ordered Hf0.75Zr2.25O (R32), substitutional phosphorus on the oxygen site (PO) (next to 3 Hf and 3 Zr), 1/8 substitution | DFT (PBEsol) | substitutional energy 3.80 eV
Sr4TiRuO8 (Cmmm) | r2SCAN meta-GGA | volume 13.8 Å³/atom
Fe2Co5RuGa8 (I4/mmm) | MACE-MPA-0 (machine-learned potential) | G_H 70.56 GPa | VRH Young's modulus 184.4 GPa | highest Gamma-point phonon wavenumber of the calculated cell 253.1 cm-1 | mixing energy relative to FeCo3Ga4 and FeRu3Ga4 in the P4/mmm structure 1.208 meV atom⁻¹ | polycrystalline Poisson's ratio ν (Hill average) 0.306 | longitudinal wave speed c_L in a polycrystal 5.314 km/s
Co2Al5 (P63/mmc), substitutional tin on the aluminum site (SnAl) (next to 10 Al and 3 Co), 1/20 substitution | DFT-LDA | electronic DOS in a window of about ±0.4 eV centered on the Fermi energy 0.292 states/eV per atom
TaWCN (P-6m2), (11-20) surface, 7.3 Å film | DFT (PBEsol) | workfunction 4.60 eV
Heusler ScPd2In (Fm-3m), substitutional nickel on the palladium site (NiPd), 1/16 substitution | HSE06 hybrid DFT | electronic DOS in a window of about ±0.4 eV centered on the Fermi energy 0.404 states/eV per atom
Pt8ZnIn5Ga2 (Amm2) | DFT (PBEsol) | formation energy -0.41 eV per atom
Ti6CSb2(111) (Fm-3m), 4.8 Å thick | DFT (PBEsol) | electronic DOS in a window of about ±0.2 eV centered on the Fermi energy 1.301 states/eV per atom